optB88-vdW run on TaNi2Al [Fm-3m], on the lattice of HfNi2Al finished: net spin moment = 0.00 Bohr magnetons per atom
PBEsol run on RuPb4P4 [No. 1] finished: ΔHf = 0.10 eV per atom
PET-MAD-S 1.6 (machine-learned potential) run on TaPt2 [No. 71] finished: lowest zone-center optical phonon frequency (negative if imaginary) = 101.6 cm-1
HSE06+BSE run on Sr2Li2AsPO8 [No. 38] finished: exciton binding energy (lowest direct state) = 1.499 eV, lowest optically allowed excitonic transition energy = 4.542 eV, index of refraction n at a wavelength of 589 nm accounting for electron-hole attraction = 1.733